formula & space group & theory & interband ε2 (0.5 eV) & interband ε2 (0.75 eV) & interband ε2 (1 eV) & interband ε2 (1.25 eV) & interband ε2 (1.5 eV) & interband ε2 (2 eV) \\
\hline
Ca6Ni2Au & Immm & r2SCAN & 68 & 57 & 30 & 20 & 17 & 9.7 \\